Ru₅Ni (P-6m2), uniaxial strain ∥ [1-100]: +1.2% | HSE06 hybrid DFT | volume: 12.9 Å³/atom